DFT results

PBEsol run on BiSbAsPO8 in Pm, #6 finished: hole mass (harmonic mean over directions) = 0.932 m_e, highest zone-centre vibration of the computed cell = 1009 cm⁻¹
r²SCAN run on GaNiS2BrCl, two-dimensional (2D) nanosheet finished: mean distance to the nearest neighbour = 2.333 Å, height between the outermost atoms = 5.399 Å, lattice constant a = 5.977 Å, lattice constant b = 5.977 Å, mean distance from Br to its 2 nearest neighbours = 2.476 Å, mean distance from Cl to its 2 nearest neighbours = 2.336 Å
vdW-DF2 run on L10 ZnNi, (110) facet, 9.6 Å slab finished: work function = 4.33 eV
LDA run on HfTiGe2Si2 in F222, (110) surface, 6.5 Å film (remark: doubtful: it includes the strain energy of another functional's geometry) finished: surface energy = 1.89 J/m²
PBEsol run on wurtzite AlP in P63mc, (11-20) surface, 13.5 Å film finished: electron affinity = 4.08 eV
PBEsol run on scheelite NbLaO4, Sr substituting for La, sublattice concentration 1/4 (remark: doubtful: it includes the strain energy of another functional's geometry) finished: substitution energy = 3.71 eV
PBEsol run on ordered Ge0.75Si0.25 in P63mc, #186, B substituting for Ge (next to 1 Ge and 3 Si), 1-in-24 doping, with -1.6% equibiaxial strain parallel to (0001) finished: lattice constant a = 3.903 Å, lattice constant c = 12.92 Å, mean distance from the doped site to its 4 nearest neighbours = 2.120 Å, change in volume per atom = -1.128 %
HSE06@PBE run on RbO3Cl in R3m, #160, (11-20) facet, 9.1 Å slab finished: ionization energy = 7.40 eV